Calculated properties

formula & symmetry & system & method & result & experiment \\
\hline
Nb4ZnAlC2 & P-6m2 & - & PBEsol & lattice constant a 3.115 Å; lattice constant c 13.65 Å; density 7.065 g/cm³; mean distance to the nearest neighbour 2.332 Å & - \\
hexagonal La2GaAl2Ge & P-6m2 & (0001) in-plane biaxial strain of -0.5% & r2SCAN & lattice constant a 4.298 Å; lattice constant c 8.993 Å; density 5.473 g/cm³; mean distance to the nearest neighbour 2.769 Å; shortest distance from Ga to its first shell of neighbours 2.481 Å; longest distance from Ga to its first shell of neighbours 2.481 Å & - \\
zinc-blende AlSb & - & (111) in-plane biaxial strain of -2% & r2SCAN & lattice constant a 6.124 Å; density 4.305 g/cm³; mean distance to the nearest neighbour 2.645 Å; shortest distance from Sb to its first shell of neighbours 2.645 Å; longest distance from Sb to its first shell of neighbours 2.672 Å; strain normal to the (111) plane 1.067 % & unstrained AlSb (F-43m): density 4.26 g/cm³ (300 K); unstrained AlSb (zincblende, F-43m): a = 6.13 Å (293 K) \\
rhombohedral ordered Si0.5Ge0.125Sn0.375 & R3m & (0001) in-plane biaxial strain of -2% & r2SCAN & lattice constant a 4.061 Å; lattice constant c 41.69 Å; density 4.527 g/cm³; mean distance to the nearest neighbour 2.479 Å; shortest distance from Sn to its first shell of neighbours 2.535 Å; longest distance from Sn to its first shell of neighbours 2.701 Å & - \\